Computed values

GeBi2S4 in R-3m, sheet, 2 layers
functional: optB86b-vdW
CBM effective mass: 0.16 m0

Sr2ZnO3 in C2/c, (001) surface plane, 17.7 Å film
functional: DFT (PBEsol)
electron affinity (EA): 2.34 eV

Co2Pt2Ni5 in C2/m
functional: WC
magnetic moment per atom: 0.86 Bohr magnetons per atom

SrBeAsH in P3m1, (11-20) surface plane, 5.9 Å film
functional: PBEsol+D3(BJ)
remark: doubtful: it includes the strain energy of another functional's geometry
γ_surf: 1.31 J m⁻²

Zr3Rh2PdAl3 in P31m, Pt substituting for Rh, 1 in 6
functional: r2SCAN+SOC
DOS within ~0.4 eV of EF: 0.434 states/eV per atom

In5Ga2As7 in R3m, neutral point defect V(In) (site 2 of 5), 42-atom cell, from the pure elements
functional: DFT (LDA)
remark: doubtful: it includes the strain energy of another functional's geometry
ΔEf: 3.42 eV

UMoN4 in P4/mmm
functional: OFR2
calculated VBM–CBM gap: 0.00 eV

Y3Ir2Ga9 in C2/m, Si substituting for Ga (8-fold site), 1 in 18
functional: optPBE-vdW
remark: doubtful: it includes the strain energy of another functional's geometry
substitution energy E_sub: 0.35 eV

Ga7Al7O13F in R3
functional: r2SCAN+SOC
DOS within ~0.4 eV of EF: 0.096 states/eV per atom

BaAg2GeS4 in I222, (100) surface plane, 10.0 Å film
functional: rSCAN
remark: doubtful: a label or description may not fit the structure that was computed
electron affinity (EA): 3.96 eV

Na2HOBr in P21/m
functional: DFT (LDA)
remark: doubtful: it includes the strain energy of another functional's geometry
formation energy per atom: -1.66 eV atom⁻¹

Tl2RuCl2Br4 in C2/m, (001) surface, 5.8 Å film
functional: DFT (r2SCAN)
electron affinity (EA): 5.90 eV